molybdic oxide (space group No. 146); r2SCAN meta-GGA; G 23 GPa; Young's modulus 56 GPa
ZrCuPS (space group No. 156); r2SCAN meta-GGA; G 57 GPa; Young's modulus 146 GPa